compound & symmetry & system & functional & remark & substitutional energy [eV] \\
\hline
SiGe & I4̄m2, #119 & As at the Ge position (AsGe) (next to 2 Ge and 2 Si), under -0.8% of biaxial strain in the (001) plane, 1 in 15 & PBEsol & - & 0.48 \\
In2AlAsSb2 & P3m1 & Ge substituting for In (next to 1 As and 3 Sb), under +2% of biaxial strain in the (0001) plane (on the ordered crystal's own axes), 1 in 8 & LDA & doubtful & 0.80 \\
MoSnSi & P3₂12, #153 & Bi at the Sn position (BiSn), 1 in 9 & PBEsol & - & 1.83 \\
GaAlBAs₃ & P3m1, #156 & Zn at the Ga position (ZnGa), 1 in 9 & PBE & - & 0.54 \\
IrPdGe & P4/nmm, #129 & Zn at the Pd position (ZnPd), 1 in 8 & PBEsol & - & -0.44 \\
GaBP2 & P3m1 & Ge substituting for Ga, 1 in 9 & PBE & doubtful: it includes the strain energy of another functional's geometry & 1.30 \\
LuYO3 & P3m1 & Sc substituting for Lu, 1 in 6 & SevenNet-l3i5 (machine-learned potential) & - & 0.50 \\
manganese sulfide & R3̄m, #166 & Ga at the Mn position (GaMn), 1 in 14 & MACE-MPA-0 (machine-learned potential) & - & 0.28 \\
PtPdTe₄ & P3̄m1, #164 & S at the Te position (STe) (next to 3 Pt), 1 in 16 & PBEsol & - & 0.37 \\
R-phase bismuth ferrite & - & Ti at the Fe position (TiFe), 1 in 6 & r2SCAN & - & -4.12 \\
BiNb₂SbS₄ & P3̄m1, #164 & P at the S position (PS) (site 2 of 2), 1 in 16 & PBE & doubtful & 1.04 \\
TiWCS & P-6m2 & Mo substituting for W, 1 in 8 & PBEsol & - & -0.54 \\
Zr₂Ta₅C₇ & C2/m, #12 & B at the C position (BC) (site 3 of 4), 1 in 21 & r²SCAN+D3(BJ) & doubtful: it includes the strain energy of another functional's geometry & 0.03 \\
baddeleyite titanium dioxide & - & Zr at the Ti position (ZrTi), 1 in 8 & PET-MAD-S 1.6 (machine-learned potential) & - & -1.07 \\
SnSiO₄ & P2₁, #4 & N at the O position (NO) (site 1 of 4), 1 in 16 & BLYP & doubtful: it includes the strain energy of another functional's geometry & 4.26 \\
ScTaC2 & R-3m & N substituting for C, 1 in 14 & r2SCAN & - & -2.23 \\